Computed values

MACE-MPA-0 (machine-learned potential) gives TiAl3-type VPt3 (ε_biax = -1.5% in the (100) plane) an energy relative to the unstrained structure of 7.479 meV atom⁻¹ and an average in-plane stress (tensile positive) of -5.528 GPa.